{"compound": "NbN", "space_group": "#187", "system": "vacancy-assisted Au migration, on Nb's site, paired with a vacancy of Nb", "method": "PBEsol on r2SCAN geometries", "remark": "the same calculation in r2SCAN missed its lab check", "diffusion activation energy at constant vacancy concentration [eV]": 2.20}
{"compound": "RhAl", "space_group": "#221", "system": "vacancy-assisted Ti migration, on Al's site, paired with a vacancy of Al", "method": "r²SCAN", "remark": "this method missed its lab check", "diffusion activation energy at constant vacancy concentration [eV]": 2.75}
{"compound": "OsAl", "space_group": "#221", "system": "vacancy-assisted Ca migration, on Os's site, paired with a vacancy of Os", "method": "PBEsol on r2SCAN geometries", "remark": "the same calculation in r2SCAN missed its lab check; an upper bound", "diffusion activation energy at constant vacancy concentration [eV]": 2.59}
{"compound": "TiB2", "space_group": "#191", "system": "vacancy-assisted Hf migration, on Ti's site, paired with a vacancy of Ti", "method": "optB86b-vdW on r2SCAN geometries", "remark": "the same calculation in r2SCAN missed its lab check; may not be converged with the cell's size", "diffusion activation energy at constant vacancy concentration [eV]": 6.45}
{"compound": "RuSi", "space_group": "#221", "system": "vacancy-assisted Ag migration, on Si's site, paired with a vacancy of Si", "method": "PBEsol on r2SCAN geometries", "remark": "the same calculation in r2SCAN missed its lab check; may not be converged with the cell's size", "diffusion activation energy at constant vacancy concentration [eV]": 2.71}
{"compound": "NbSi2", "space_group": "#180", "system": "vacancy-assisted K migration, on Si's site, paired with a vacancy of Si", "method": "r²SCAN", "remark": "this method missed its lab check", "diffusion activation energy at constant vacancy concentration [eV]": 0.09}
{"compound": "TiSi", "space_group": "#62", "system": "vacancy-assisted Sn migration, on Si's site, paired with a vacancy of Si, axes b < c < a", "method": "RPBE on r2SCAN geometries", "remark": "the same calculation in r2SCAN missed its lab check", "diffusion activation energy at constant vacancy concentration [eV]": 2.75}
{"compound": "WSi2", "space_group": "#139", "system": "vacancy-assisted vanadium migration, on W's site, paired with a vacancy of W", "method": "optB86b-vdW on r2SCAN geometries", "remark": "the same calculation in r2SCAN missed its lab check; may not be converged with the cell's size; an upper bound", "diffusion activation energy at constant vacancy concentration [eV]": 6.51}